Crystal; Symmetry; Case; Theory; Remark; Result
NbWMoSi6; Fmm2; (001) in-plane biaxial strain of +1.6%; LDA; -; density of states within about 0.2 eV of the Fermi level 0.298 states/eV per atom
Pd3CoSe2Te2; P3m1; -; r²SCAN+rVV10; -; density of states within about 0.2 eV of the Fermi level 0.663 states/eV per atom
ZrMoN2; P-6m2; (0001) in-plane biaxial strain of -1.5%; PBEsol; -; "density of states within about 0.2 eV of the Fermi level 0.254 states/eV per atom; energy relative to the unstrained cell 9.889 meV/atom; mean in-plane stress, positive in tension -9.464 GPa"
Pb2BiPS6; C2/m; lattice fixed to that of Pb2BiSbS6; RPBE; doubtful; density of states within about 0.2 eV of the Fermi level 0.440 states/eV per atom
Mo3S4Se2; P3m1; lattice fixed to that of Hf3S4Se2; rev-vdW-DF2; doubtful; density of states within about 0.2 eV of the Fermi level 0.664 states/eV per atom
MnVO3; R3c; -; LAK; -; "density of states within about 0.2 eV of the Fermi level 0.602 states/eV per atom; spin polarisation near the Fermi level 100 %; largest spin moment on one atom 4.179 μB"
TaVS5; I4mm; -; r2SCAN; -; density of states within about 0.2 eV of the Fermi level 0.561 states/eV per atom
Pb3GeSn2; P3m1; at 6 GPa; optB86b-vdW; -; density of states within about 0.2 eV of the Fermi level 0.160 states/eV per atom
BiGaO2Te; I4mm; lattice fixed to that of BiInO2Te; PBE; -; density of states within about 0.2 eV of the Fermi level 0.153 states/eV per atom
Ni2CuSn; F-43m; at 1.5 GPa; r2SCAN; -; "density of states within about 0.2 eV of the Fermi level 0.514 states/eV per atom; mean Fermi velocity 6.623 10⁵ m/s"
rock-salt yttrium monoselenide; Fm-3m; under an applied pressure of 2 GPa; PW91; -; "density of states within about 0.2 eV of the Fermi level 0.506 states/eV per atom; mean Fermi velocity 8.339 10⁵ m/s"
Pt3PdGe2Si2; Pm; -; r²SCAN+rVV10; -; density of states within about 0.2 eV of the Fermi level 0.236 states/eV per atom
nickel monoaluminide (NiAl); R-3m; ε_[1-100] = +1.6%, uniaxial; PBEsol; -; "density of states within about 0.2 eV of the Fermi level 0.391 states/eV per atom; mean Fermi velocity 6.458 10⁵ m/s; energy relative to the unstrained cell 1.309 meV/atom; uniaxial stress, positive in tension 2.427 GPa"
rock-salt niobium carbide; -; (001) in-plane biaxial strain of +1.6%; PBEsol; -; "density of states within about 0.2 eV of the Fermi level 0.373 states/eV per atom; mean Fermi velocity 7.995 10⁵ m/s; energy relative to the unstrained cell 12.90 meV/atom; mean in-plane stress, positive in tension 11.66 GPa"
ordered W0.6Mo0.4N; P-6m2; ε_[11-20] = +0.8%, uniaxial; PBEsol; -; "density of states within about 0.2 eV of the Fermi level 0.556 states/eV per atom; energy relative to the unstrained cell 1.090 meV/atom; uniaxial stress, positive in tension 4.197 GPa"
ordered Zr0.5Ti0.5MoSi2; Pmm2; -; optB88-vdW; -; density of states within about 0.2 eV of the Fermi level 0.674 states/eV per atom
Pd2AuAg; Pmm2; -; PBEsol; -; "density of states within about 0.2 eV of the Fermi level 0.546 states/eV per atom; mean Fermi velocity 5.186 10⁵ m/s"
Fe3Co2Ni; P-3m1; (0001) in-plane biaxial strain of +0.75%; PBEsol; -; "density of states within about 0.2 eV of the Fermi level 1.229 states/eV per atom; spin polarisation near the Fermi level -75.87 %; largest spin moment on one atom 2.685 μB; energy relative to the unstrained cell 1.552 meV/atom; mean in-plane stress, positive in tension 3.156 GPa"
RuSi2; Fm-3m; -; RPBE+SOC; -; "density of states within about 0.2 eV of the Fermi level 0.735 states/eV per atom; mean Fermi velocity 5.572 10⁵ m/s"
Mn2CoNi2; I4mm; -; PBEsol; doubtful; "density of states within about 0.2 eV of the Fermi level 1.313 states/eV per atom; spin polarisation near the Fermi level -7.69 %; largest spin moment on one atom 1.150 μB"
MnCo2; P-3m1; ε_[1-100] = +2%, uniaxial; PBEsol; -; "density of states within about 0.2 eV of the Fermi level 1.581 states/eV per atom; mean Fermi velocity 2.790 10⁵ m/s; energy relative to the unstrained cell 5.226 meV/atom; uniaxial stress, positive in tension 8.370 GPa"
ordered Pt2Ge1.5Si1.5; P-6m2; ε_[11-20] = +2%, uniaxial; r2SCAN; -; "density of states within about 0.2 eV of the Fermi level 0.313 states/eV per atom; energy relative to the unstrained cell 1.631 meV/atom; uniaxial stress, positive in tension 1.791 GPa"
CrTiN2; P4/mmm; lattice fixed to that of CrZrN2; LDA; -; "density of states within about 0.2 eV of the Fermi level 0.467 states/eV per atom; mean Fermi velocity 4.408 10⁵ m/s; spin polarisation near the Fermi level 8.33 %; largest spin moment on one atom 2.559 μB"
Zr2InB; P63/mmc; +3% [11-20]/[1-100] shear strain; r2SCAN; -; "density of states within about 0.2 eV of the Fermi level 0.578 states/eV per atom; energy relative to the unstrained cell 3.790 meV/atom; shear stress 2.030 GPa"